Calculated properties

SnGe8Si3 (#25), neutral Ge monovacancy (V_Ge) (site 6 of 8), 24-atom supercell by HSE06 → calculated occupied-unoccupied gap 0.000 eV
SrAu4Zn6 (#187), substitutional Cd on the Au site (Cd_Au) (9-fold site), with 12.5% cadmium by r2SCAN → average of the 9 shortest interatomic distances from the doping site 2.722 Å, ΔV/V (per-atom volumes) 1.233 %